DFT results

## Ni<sub>9</sub>RuGa<sub>2</sub> (space group P4/mmm)
r²SCAN results
width of the hyperbolic frequency range: 0.00 eV
average interband ε₂ between 800 and 2500 nm: 54